| compound | space group | functional | remark | ΔH$_{f}$ [eV per atom] |
|---|---|---|---|---|
| LaCoH$_{6}$ | No. 166 | LDA | - | -0.6 |
| CdSc$_{2}$InN | No. 123 | N12 | - | -0.6 |
| TiIrRhPb | I-4m2 | PET-OMat-S (machine-learned potential) | - | -0.3 |
| stannite-type copper zinc germanium selenide | - | r2SCAN+rVV10 | - | -0.4 |
| YPtPdIn | F-43m | WC | doubtful: it includes the strain energy of another functional's geometry | -0.9 |
| ordered Al$_{1.5}$Ga$_{0.5}$NP | No. 35 | vdW-DF-cx | doubtful: it includes the strain energy of another functional's geometry | -0.7 |
| Y$_{3}$ZnNiCuAl$_{3}$ | No. 174 | MS2 | doubtful: it includes the strain energy of another functional's geometry | -0.5 |
| Ag$_{3}$Al$_{5}$ | No. 35 | revTPSS | doubtful: it includes the strain energy of another functional's geometry | 0.0 |